## low-cristobalite SiO$_2$(101) (single-silanol coverage: 4.9 nm⁻²), band of the O-H stretch of weakly hydrogen-bonded OH bonded to Si (the higher in wavenumber of 2 such; 2 modes per cell) at the reacting site before the step O-SiMe3* + Al2Me6 → O-Al2Me5* + SiMe4 (earlier: SiMe3(NMe2) binds at O-H and loses NMe2 as HNMe2), 1.6 nm² cell
rev-vdW-DF2 results
avg. bond length (stretching bonds): 0.977 angstrom

## monoclinic zirconium(IV) oxide, N-on-O substitution next to a N-on-O substitution, charge -1, spin 1/2, on the O site with 4 Zr at a mean 2.21 Å and the O site with 4 Zr at a mean 2.21 Å, about Ci symmetry, nucleus: Zr with 6 O at 2.05 to 2.30 Å and 1 N at 2.18 Å, 2.18 Å from the atom with the most spin, mean of 2 alike
hybrid DFT (HSE06) results
remark: this charge is never the stable one
⁹¹Zr quadrupole coupling constant C$_Q$: -22.3 MHz
quadrupole asymmetry parameter: 0.61
Voronoi spin population of the atom: 0.008 electrons
s-projected spin magnetization within the atom's PAW sphere: 0.002 electrons
p-orbital spin population in the atom's PAW sphere: 0.001 electrons
d-orbital spin population in the atom's PAW sphere: 0.003 electrons

## alpha-aluminum(III) oxide, Y-on-Al substitution next to a Ge-on-Al substitution, in its lowest form at each charge
DFT (r2SCAN) results
remark: its two charges lie on unlike sites or axes; not checked against measurements
charge-state transition level (+/−) referenced to the VBM: 4.85 eV
shift per unit pressure of the (+1/-1) defect level measured from the valence band edge, E$_T$ − E$_V$: 32 meV/GPa
pressure derivative of the (+1/-1) level depth below the conduction-band minimum: 18 meV/GPa

## gas-phase ligand exchange between WCl$_5$ and GeH$_4$ to form WHCl$_4$ and GeH$_3$Cl
transition-state theory with Eckart tunneling on CCSD(T)//ωB97X-D3(BJ) results
remark: not checked against measurements; strong spin-orbit coupling is left out; its basis overbinds saddles with such heavy atoms, so the barrier is probably too low
log10 rate constant (cm3 molecule-1 s-1, 100 °C, high-P limit): -23.4
log10 rate constant (cm3 molecule-1 s-1, 200 °C, high-P limit): -21.2
log10 rate constant (cm3 molecule-1 s-1, 300 °C, high-P limit): -19.8
log10 rate constant (cm3 molecule-1 s-1, 400 °C, high-P limit): -18.7

## V_Si near the nitrided SiO$_2$/4H-SiC interface on the polar faces, 3.2 Å into the 4H-SiC from interface 1, the Si face, (0001), of 4H-SiC against nitrided SiO2, at a site bonded to 4 C
HISS results
remark: one site in one model; a metastable level in HSE06; the defect moves or rebonds away from this site; a broken-symmetry spin state; the same calculation in HSE06 missed its lab check
E(0/-1) − E$_V$ in terms of the 4H-SiC valence band edge: 2.20 eV

## Si-doped Σ11 (332)[1-10] symmetric tilt grain boundary in fcc Al, substituting for Al 1.3 Å from the boundary plane, one solute atom per 1.12 nm²
DFT (r2SCAN) results
remark: this method missed its lab check
solute segregation energy, referenced to a substitutional site in bulk Al (negative values favour segregation): -0.24 eV

## SiO$_2$ on Si$_{0.75}$Ge$_{0.25}$(110) with the in-plane lattice parameter of the Si$_{0.75}$Ge$_{0.25}$ fixed to that of Si, Si dangling bond (backed by three Si, a centre of the Pb family) near the interface, 0.9 Å into the Si0.75Ge0.25 from interface 1, total charge 0, reaction: Si-H + HF → Si-F + H2
RPBE results
remark: one path at one site in one model; not checked against measurements
ΔE$_{IS}$ relative to a lone neutral passivated DB and HF gas: 0.18 eV
transition-state energy E$_{TS}$ referenced to the isolated neutral passivated dangling bond and HF(g): 1.75 eV
final-state energy minus the summed energies of the separate neutral passivated site and gas-phase HF molecule: -0.29 eV
total-energy change from separated reactants to separated products: -0.76 eV

## hafnium zirconate (Pc), O monovacancy next to a Mg-on-Hf substitution, an ordered alloy, in its lowest form at each charge
hybrid DFT (HSE06) results
remark: the supercell may bias an open shell's anisotropy; a doubtful electronic state; not checked against measurements
CTL (0/-1) referenced to the valence band edge, cell volume changed hydrostatically by -1.5%: 4.445 eV
CTL (0/-1) referenced to the valence band edge, cell volume changed hydrostatically by +1.5%: 4.441 eV
Fermi level above E$_V$ at which the stable charge state changes between 0 and -1, with -2% biaxial strain in the (001) plane: 4.494 eV
Fermi level above E$_V$ at which the stable charge state changes between 0 and -1, with +2% biaxial strain in the (001) plane: 4.408 eV
ε(0/-1) − E$_{VBM}$ under [100] uniaxial stress at -1% strain: 4.433 eV
ε(0/-1) − E$_{VBM}$ under [100] uniaxial stress at +1% strain: 4.451 eV

## CH$_3$CH$_2$NH$_2$ on Co/Si-terminated CoSi$_2$(110)
rev-vdW-DF2 results
remark: this method missed its lab check on binding energies
harmonic Gibbs free energy of adsorption at 10 Pa and 200 °C: 0.06 eV
harmonic Gibbs free energy of adsorption at 10 Pa and 300 °C: 0.32 eV
harmonic Gibbs free energy of adsorption at 10 Pa and 400 °C: 0.57 eV

## polar orthorhombic hafnium(IV) oxide (Pca2$_1$), H interstitial next to a Ti-on-Hf substitution, charge -2, C1 symmetry, local vibrational mode: the 3rd highest of 3
PBEsol at r2SCAN's lattice results
ν$_{harm}$: 1047 1/cm

## V_Ge near the interface of SiO$_2$ on strain-relaxed Si$_{0.25}$Ge$_{0.75}$(001), 9.0 Å into the Si0.25Ge0.75 from interface 2, at a site bonded to 3 Ge + 1 Si
hybrid DFT (HSE06) results
remark: one site in one model; this method missed its lab check
isotropic Ge-73 hyperfine coupling constant of the atom with the largest spin density, charge state -1: -144.7 MHz

## cubic yttrium sesquioxide, O self-interstitial next to a H interstitial, charge -1, C1 symmetry, local vibrational mode: the 5th highest of 5, mostly of atoms other than the defect's H and O
DFT (r2SCAN) results
remark: its lab check passed, but had no case like this; may lie within the host's longitudinal optical band
ν$_{harm}$: 628 1/cm

## bare Cu(100), ordered monolayer of the carboxylic acid C13H23F3O2 (R-COOH → RCOO* + ½ H2, R = 12,12,12-trifluorododecyl), 3.16 molecules per nm², 1 per cell
rev-vdW-DF2 results
number of gauche defects in the chains: 0 per cell
average number of bonds anchoring the adsorbate to the surface: 3 per molecule
bond length ⟨r(O_mol–Cu_surf)⟩: 2.09 angstrom

## bare non-crystalline InGaZnO$_4$, one impact of a neutral 35 eV Ar atom, incident along the normal, aimed at a point 0.1 Å from the middle of the widest gap between the top atoms, on a line that passes 1.13 Å from O 1.8 Å below the top and 1.83 Å from Zn 2.4 Å below the top, slab at 0 K
PBEsol molecular dynamics results
remark: not checked against measurements; one trajectory, not a mean; a learned potential made the glass
maximum depth d$_{max}$ of Ar below the topmost host atom (negative above it): 3.87 angstrom
largest energy transferred to a single slab atom: 6.68 eV

## bare GaP(110) slab, etch step *PH2 + *PH → *P + PH3(g) (PH3 forming from PH2 and a neighbouring PH; once the site has reacted with 3 HF), 1.25 nm² cell
HSE06-D3(BJ)//r2SCAN+rVV10 results
remark: not checked against measurements; other bonds change too; the initial surface may have a lower form
reaction energy (to the separated products, at the best site found): 1.57 eV

## subsurface O interstitial in RuAl(110) (Al/Ru termination), the most weakly bound atom of an adsorbed layer of 5.3 O atoms/nm² (4 per cell), with the others left on the surface, most stable site up to 2.15 Å deep
rev-vdW-DF2 results
lowest of the three vibrational frequencies of O (host atoms fixed): 260 1/cm
O local vibrational mode (LVM) frequency, middle of three, host frozen: 352 1/cm
frozen-host frequency of the hardest of the three vibrational modes of the oxygen atom: 522 1/cm